{"formula": "initially bare Si0.5Ge0.5(100), with buckled dimers (p(2×2)), after adsorbing 13.1 F per nm²", "case": "removal of one surface atom as GeF(g), 1.23 nm² cell", "xc": "rev-vdW-DF2//r2SCAN+rVV10", "remark": "not checked against measurements; a rebuilt layer, which a real surface needn't reach; an upper bound; one random arrangement of the alloy", "removal energy at the easiest site found, with any ligands taken from the surface [eV]": 3.45}